First-principles data

Compound & Space group & Method & Remark & Formation energy from the elements [eV atom⁻¹] \\
\hline
hexagonal YNb₆Sn₆ & #191 & PBE & - & -0.32 \\
orthorhombic ordered Ge₀.₅Si₀.₅O₂ & #20 & PW91 & doubtful: it includes the strain energy of another functional's geometry & -2.16 \\
pyrite-type PtBi₂ & #205 & optB88-vdW & doubtful: it includes the strain energy of another functional's geometry & -0.22 \\
CaCO & I4mm & PBE & doubtful: it includes the strain energy of another functional's geometry & -0.69 \\
monoclinic SiGeAs₂O & #4 & PBE & doubtful: it includes the strain energy of another functional's geometry & -0.51 \\
trigonal ordered In₀.₅Al₀.₅P₀.₅Sb₀.₅ & #156 & r2SCAN+D3(BJ) & doubtful: it includes the strain energy of another functional's geometry & -0.23 \\
Mg4Cd4S4TeSe3 & Imm2 & PBEsol & - & -0.90 \\
Y4Hf3ZrO14 & R-3m & SevenNet-l3i5 (machine-learned potential) & - & -3.52 \\